Simulation summary

Mg-doped wurtzite ZnO with Mg on 25% of cation sites, confined to alternate (0001) planes, free of stress, Zn₃₆Mg₁₂O₄₈ per cell, coherent 180° polarization switching through the hexagonal layered form / r²SCAN (remark: the same calculation in r2SCAN+rVV10 missed its lab check; real films switch at far lower fields) / ideal coercive field from the steepest point of the switching energy profile, forward: 15.2 MV/cm / theoretical intrinsic coercivity from the steepest slope of the polarization-reversal path, backward: 15.2 MV/cm
polar orthorhombic HfO₂ (No. 29) with Al on 6.25% of cation sites, filling adjacent cation planes perpendicular to the b axis one after another, and compensating vacancies on 1.56% of O sites, mechanically free Hf₃₀Al₂O₆₃ cell, single-domain switching by way of Pbcm, oxygen traversing the cation layers / r²SCAN (remark: the same calculation in r2SCAN+rVV10 missed its lab check; real films switch at far lower fields) / ideal coercive field from the steepest point of the switching energy profile, forward: 18.0 MV/cm / theoretical intrinsic coercivity from the steepest slope of the polarization-reversal path, backward: 19.7 MV/cm
polar orthorhombic (Pca21) ZrO2 with In on 6.25% of the cation sites and compensating vacancies on 1.56% of the O sites, stress-free, one quasi-random Zr30In2O63 cell, uniform polarization reversal through the tetragonal structure / r²SCAN (remark: the same calculation in r2SCAN+rVV10 missed its lab check; real films switch at far lower fields) / ideal coercive field from the steepest point of the switching energy profile, forward: 7.8 MV/cm / theoretical intrinsic coercivity from the steepest slope of the polarization-reversal path, backward: 8.6 MV/cm
polar orthorhombic (Pca21) HfO2 with Gd on 6.25% of the cation sites and compensating vacancies on 1.56% of the O sites, stress-free, one quasi-random Hf30Gd2O63 cell, uniform polarization reversal with oxygen crossing the cation planes, through Pbcm / r²SCAN (remark: the same calculation in r2SCAN+rVV10 missed its lab check; real films switch at far lower fields) / ideal coercive field from the steepest point of the switching energy profile, forward: 19.1 MV/cm / theoretical intrinsic coercivity from the steepest slope of the polarization-reversal path, backward: 19.0 MV/cm
HfO₂:Mn (Pca2₁, 3.12% cation-site substitution, 1.56% of O sites vacant for charge balance), stress-free, one Hf₃₁MnO₆₃ SQS, homogeneous ferroelectric reversal, oxygen shifting across the cation planes via the Pbcm phase / PBEsol (remark: the same calculation in r2SCAN+rVV10 missed its lab check; real films switch at far lower fields) / ideal coercive field from the steepest point of the switching energy profile, forward: 17.5 MV/cm / theoretical intrinsic coercivity from the steepest slope of the polarization-reversal path, backward: 17.5 MV/cm
polar o-ZrO₂ with 18.8% of the cations replaced by Ti, zero stress, single Zr₂₆Ti₆O₆₄ SQS, homogeneous polarization switching via the tetragonal phase / r²SCAN (remark: the same calculation in r2SCAN+rVV10 missed its lab check; real films switch at far lower fields) / ideal coercive field from the steepest point of the switching energy profile, forward: 8.1 MV/cm / theoretical intrinsic coercivity from the steepest slope of the polarization-reversal path, backward: 6.1 MV/cm
B-substituted wurtzite AlN (8.33% cation-site substitution), (0001) film, -1% biaxial strain, Al₄₄B₄N₄₈ SQS cell, homogeneous polarization switching via the h-BN-like structure / LDA (remark: the same calculation in r2SCAN+rVV10 missed its lab check; real films switch at far lower fields) / ideal coercive field from the steepest point of the switching energy profile, forward: 40.0 MV/cm / theoretical intrinsic coercivity from the steepest slope of the polarization-reversal path, backward: 40.0 MV/cm
Hf₀.₅Zr₀.₅O₂ in the polar orthorhombic Pca2_1 structure with Y replacing 3.12% and Sc replacing 3.12% of the cations, charge-balanced by vacancies on 1.56% of the O sites, stress-free, one Hf₁₅Zr₁₅YScO₆₃ SQS, homogeneous ferroelectric reversal, oxygen shifting across the cation planes via the Pbcm phase / r²SCAN (remark: the same calculation in r2SCAN+rVV10 missed its lab check; real films switch at far lower fields) / ideal coercive field from the steepest point of the switching energy profile, forward: 17.6 MV/cm / theoretical intrinsic coercivity from the steepest slope of the polarization-reversal path, backward: 17.1 MV/cm
Yb-substituted wurtzite GaN (16.7% cation-site substitution), cell relaxed to zero stress, single Ga₄₀Yb₈N₄₈ SQS, all units switched together via the layered hexagonal phase / r²SCAN (remark: the same calculation in r2SCAN+rVV10 missed its lab check; real films switch at far lower fields) / ideal coercive field from the steepest point of the switching energy profile, forward: 30.6 MV/cm / theoretical intrinsic coercivity from the steepest slope of the polarization-reversal path, backward: 30.6 MV/cm
Mg/Si co-substituted wurtzite AlN with cation-site fractions of 12.5% Mg and 12.5% Si, cell relaxed to zero stress, single Al₃₆Mg₆Si₆N₄₈ SQS, all units switched together via the layered hexagonal phase / r2SCAN+rVV10 (remark: this method missed its lab check; real films switch at far lower fields) / ideal coercive field from the steepest point of the switching energy profile, forward: 31.8 MV/cm / theoretical intrinsic coercivity from the steepest slope of the polarization-reversal path, backward: 31.7 MV/cm
Ca/Si co-substituted wurtzite AlN with cation-site fractions of 8.33% Ca and 8.33% Si, (0001) film, +3% biaxial strain, Al₄₀Ca₄Si₄N₄₈ SQS cell, homogeneous polarization switching via the h-BN-like structure / LDA (remark: the same calculation in r2SCAN+rVV10 missed its lab check; real films switch at far lower fields) / ideal coercive field from the steepest point of the switching energy profile, forward: 23.9 MV/cm / theoretical intrinsic coercivity from the steepest slope of the polarization-reversal path, backward: 24.0 MV/cm
polar o-phase of HfO₂ (Pca2₁), biaxial strain 0% in the (011) film plane, domain-wall-free switching through Pbcm with oxygen anions penetrating the cation planes / r2SCAN+rVV10 (remark: this method missed its lab check; real films switch at far lower fields) / ideal coercive field from the steepest point of the switching energy profile, forward: 17.8 MV/cm / theoretical intrinsic coercivity from the steepest slope of the polarization-reversal path, backward: 17.7 MV/cm
Hf₀.₅Zr₀.₅O₂ in the polar orthorhombic Pca2_1 structure with Gd replacing 3.12% and Sc replacing 3.12% of the cations, charge-balanced by vacancies on 1.56% of the O sites, stress-free, one SQS (Hf₁₅Zr₁₅GdScO₆₃), homogeneous switching, polar layers become spacers and spacers become polar / r²SCAN (remark: the same calculation in r2SCAN+rVV10 missed its lab check; another path to the same state is lower; real films switch at far lower fields) / ideal coercive field from the steepest point of the switching energy profile, forward: 13.9 MV/cm / theoretical intrinsic coercivity from the steepest slope of the polarization-reversal path, backward: 11.6 MV/cm
wurtzite AlN with Mg on 25% of the cation sites and Hf on 25% of the cation sites, stress-free, one quasi-random Al24Mg12Hf12N48 cell, uniform polarization reversal through the layered hexagonal structure / r2SCAN+rVV10 (remark: this method missed its lab check; real films switch at far lower fields) / ideal coercive field from the steepest point of the switching energy profile, forward: 6.7 MV/cm / theoretical intrinsic coercivity from the steepest slope of the polarization-reversal path, backward: 7.5 MV/cm
Al- and F-doped o-HfO₂ (Pca2₁), Al on 6.25% of cation sites and F on 3.12% of anion sites, stress-free, one SQS (Hf₃₀Al₂O₆₂F₂), homogeneous switching, polar layers become spacers and spacers become polar / r2SCAN+rVV10 (remark: this method missed its lab check; real films switch at far lower fields) / ideal coercive field from the steepest point of the switching energy profile, forward: 12.9 MV/cm / theoretical intrinsic coercivity from the steepest slope of the polarization-reversal path, backward: 9.9 MV/cm
polar o-ZrO₂ with 6.25% of the cations replaced by Ge, -1% biaxially strained (001) film, disorder represented by a single Zr₃₀Ge₂O₆₄ SQS, concerted polarization flip, polar and spacer layers exchanging roles / r2SCAN+rVV10 (remark: this method missed its lab check; real films switch at far lower fields) / ideal coercive field from the steepest point of the switching energy profile, forward: 6.1 MV/cm / theoretical intrinsic coercivity from the steepest slope of the polarization-reversal path, backward: 6.1 MV/cm